First-principles data

1. low-density amorphous InGaZnO$_{4}$ (5.24 g/cm³), nearest metal to an H on metal at an O vacancy holding two H (charge +2): LAK ΔSCF on r2SCAN geometries (remark: not checked against measurements; a learned potential made the glass; without the cell's charged background, about 0.2 eV higher per unit of positive charge; some sites include a lasting rearrangement of the glass) average Ga 2p binding energy shift for 6 sites occupied by Ga, with respect to the Ga average in the defect-free film 0.33 eV, Ga 2p XPS binding-energy shift from the element's average in the defect-free film (lowest of 6 sites occupied by Ga) 0.15 eV, ΔBE(Ga 2p) relative to the Ga mean in the defect-free film (max of 6 Ga sites) 0.48 eV